First-principles data

Formula & Space group & System & Method & Remark & Result \\
\hline
ordered Ga$_{0.25}$Al$_{0.75}$N & Cc & - & WC & doubtful: it includes the strain energy of another functional's geometry & formation energy -1.4 eV/atom \\
SnSi$_2$Ge$_3$ & P3m1 & (0001) biaxial strain, ε = +3% & GFN1-xTB (tight binding) & - & energy relative to the unstrained cell 16.73 meV/atom; mean in-plane stress, positive in tension 3.420 GPa \\
Ta$_2$Nb$_2$CN$_3$ & P3m1 & (0001) biaxial strain, ε = +1% & DFT (PBE) & - & computed band gap 0.0 eV \\
L11 CoPt & R-3m & -3% uniaxial strain along [0001] & DFT (PBEsol) & - & mean transverse strain 0.778 % \\
Pd$_3$Pt$_2$NiSi$_3$ & Pm & - & DFT (PBEsol) & - & computed band gap 0.0 eV \\
NbMo$_5$ & Cmmm & +2% biaxial strain in (001), no Poisson relaxation & DFT (PBEsol) & doubtful & energy relative to the unstrained cell 21.13 meV/atom \\
In$_3$Al$_3$N$_4$As$_2$ & P3m1 & - & r2SCAN meta-GGA & - & volume 17 Å³/atom \\
LaBiAl$_2$O$_6$ & R32 & (0001) biaxial strain, ε = +2% & MACE-MPA-0 (machine-learned potential) & - & energy relative to the unstrained cell 10.95 meV/atom; mean in-plane stress, positive in tension 7.598 GPa \\